Simulation summary

amorphous HfO2 with 6.7 OH per nm², reaction O-H* + Hf(OiPr)4 → O-Hf(OiPr)3* + iPrOH (Hf(OiPr)4 = tetraisopropoxohafnium) at a full inhibitor layer of aniline (bound by aniline + OH* → C6H6N* + H2O; 4.2 per nm²), less one molecule per cell,, 1.19 nm² cell; ωB97M-V//r2SCAN+rVV10 (remark: not checked against measurements; from a constrained structure, not a true saddle; one patch of a glass that a learned potential made; the true top may be higher); ΔE‡ relative to the separated reactants -0.14 eV; ΔETS = ETS(with inhibitor) − ETS(without inhibitor), best site on each surface 2.60 eV
bare TiN(100), reaction AlHMe2 → C2H6Al* + H* (by C-H scission, on the surface's metal atoms; AlHMe2 = hydridodimethylaluminium) at a full inhibitor layer of aniline (bound by aniline → C6H6N* + ½ H2; 4.5 per nm²), less one molecule per cell,, 1.78 nm² cell; r2SCAN+rVV10 (remark: not checked against measurements); ΔE‡ relative to the separated reactants 0.44 eV; activation barrier from the adsorbed state 2.35 eV; ΔETS = ETS(with inhibitor) − ETS(without inhibitor), best site on each surface 1.17 eV; reaction energy to the adsorbed products, relative to the separated reactants -0.77 eV
bare (110) face of tungsten, reaction [C4H9S]* + Mo(NtBu)2(NMe2)2 → NMe2* + [C4H9S]Mo(NtBu)2(NMe2) (Mo(NtBu)2(NMe2)2 = bis(tert-butylimido)bis(dimethylamido)molybdenum) at a full inhibitor layer of butanethiol (bound by BuSH → C4H9S* + ½ H2; 6.1 per nm²), less one molecule per cell,, 1.48 nm² periodic slab model; r2SCAN+rVV10 (remark: not checked against measurements; from a constrained structure, not a true saddle; the reference layer relaxed to a lower form); ΔE‡ relative to the separated reactants 6.95 eV; activation barrier from the adsorbed state 7.71 eV
bare (0001) face of ruthenium, reaction SiH2(NEt2)2 → C8H21N2Si* + H* (by C-H scission; SiH2(NEt2)2 = bis(diethylamino)silane) at a full inhibitor layer of butanethiol (bound by BuSH → C4H9S* + ½ H2; 5.7 per nm²), 1.57 nm² periodic slab model; r2SCAN+rVV10 (remark: not checked against measurements; a higher saddle may lie on the way; an unconfirmed saddle; the inhibitors move aside, over an unknown barrier); ΔE‡ relative to the separated reactants 2.25 eV; activation barrier from the adsorbed state 2.86 eV; ΔETS = ETS(with inhibitor) − ETS(without inhibitor), best site on each surface 5.92 eV
amorphous SiO2 with 4.1 OH/nm², reaction O-[C5H10F3Si]* + MoO2Cl2 → O-MoOCl2(O[C5H10F3Si])* at a full inhibitor layer of (dimethylamino)dimethyl(3,3,3-trifluoropropyl)silane (bound by SiMe2(C2H4CF3)(NMe2) + H* → SiC5H10F3* + C2H7N; 2.1 per nm²), 1.45 nm² periodic slab model; optB88-vdW//r2SCAN+rVV10 (remark: not checked against measurements; an unconfirmed saddle; one patch of a glass that a learned potential made; the slab has a lower form); ΔE‡ relative to the separated reactants 1.25 eV; activation barrier from the adsorbed state 1.92 eV
(3 OH + 1 H2O) per 4 top Ga atoms on GaN(0001), reaction O-H* + MoO2Cl2 → O-MoO2Cl* + HCl, 1.05 nm² periodic slab model; r2SCAN+rVV10 (remark: this method missed its lab check on barriers; a lower path may exist; other bonds change too; the polar slab has an unscreened field; the slab has a lower form); ΔE‡ relative to the separated reactants -0.52 eV
Si(100)-2×1 fully covered by H–Si–Si–NH2 dimers with the same orientation along the row, reaction Si-H* + Ru(tmm)(CO)3 → Si-Ru(CO)3(tmm·H)* (Ru(tmm)(CO)3 = tricarbonyl(trimethylenemethane)ruthenium) at a full inhibitor layer of butanethiol (bound by BuSH + NH2* → C4H9S* + NH3; 3.4 per nm²), less one molecule per cell,, 1.18 nm² periodic slab model; HSE06-D3(BJ)//r2SCAN+rVV10 (remark: not checked against measurements; its electronic state is in doubt); ΔE‡ relative to the separated reactants 1.12 eV; activation barrier from the adsorbed state 1.72 eV; ΔETS = ETS(with inhibitor) − ETS(without inhibitor), best site on each surface -0.07 eV
bare Cu(111), reaction [C4H10O3Si]H* + Ru(EtCp)2 → [C4H10O3Si]Ru(EtCp)* + EtCpH (Ru(EtCp)2 = bis(ethylcyclopentadienyl)ruthenium) at a full inhibitor layer of butyltrihydroxysilane (bound by Si(nBu)(OH)3 → SiC4H11O3* + ½ H2; 5.4 per nm²), less one molecule per cell,, 1.48 nm² cell; optB88-vdW//r2SCAN+rVV10 (remark: not checked against measurements; from a constrained structure, not a true saddle; the reference layer relaxed to a lower form); ΔE‡ relative to the separated reactants 3.93 eV; activation barrier from the adsorbed state 4.70 eV